At the r²SCAN+rVV10 level, perovskite-type BaTiO$_{3}$ with 2 N and 1 vacancy, both on the O sublattice, per 8 formula units (stress-free P1 cell, most stable ordering found, pseudocubic frame with a ≤ b ≤ c) (remark: not checked against measurements) shows an a-axis lattice constant of 3.971 Å, a unit cell parameter b of 4.027 Å, a c-axis lattice constant of 4.058 Å, a cell volume per formula unit of 64.89 Å³, a mean octahedron–anion–octahedron bond angle of 170.8 degrees and a maximum angular distortion of the unit cell from 90° of 0.2 degrees.
At the detailed balance with unit sticking on rev-vdW-DF2 level, AlH2(Me-amd) adsorbed on Al/Cu-terminated η2-CuAl(001) (axes b < c < a) (Me-amd: N,N'-dimethylacetamidinate) (remark: this method missed its lab check on binding energies) shows a base-10 logarithm of the desorption rate constant in s⁻¹ at 200 °C of -3.6, a base-10 logarithm of the desorption rate constant in s⁻¹ at 300 °C of 0.7 and a base-10 logarithm of the desorption rate constant in s⁻¹ at 400 °C of 3.7.
At the r²SCAN molecular dynamics level, the recoil ejection of Cu from the surface of pristine Cu(110) (outermost Cu, 7-fold Cu-Cu bonded to the surface, knocked at 50° to the outward normal with a random open azimuth, 10.89 eV recoil, single trajectory, 0.72 nm² slab cell, 0 K) (remark: may be off, as the trajectory didn't conserve energy well) shows a spin moment inside the atomic spheres of the copper at 134.02 fs of 0.22 μB and a spin moment inside the atomic spheres of the copper at 173.85 fs of 0.28 μB.
According to r2SCAN, MoSi2 (I4/mmm) has a cell parameter a of 3.204 Å and a c-axis lattice parameter of 7.823 Å. Measurements on it find a = 3.2, c = 7.88 Å (tetragonal).